compound; symmetry; case; method; mean density of states in a window of roughly ±0.2 eV centred on EF [states/eV per atom]
Nb4SiBi2; -; thin (100)-oriented layer, about 10 Å thick (on the ordered crystal's own axes); hybrid DFT (HSE06); 0.536
ordered InAs0.6Sb0.4; C2/m, no. 12; -; DFT (PBEsol); 0.564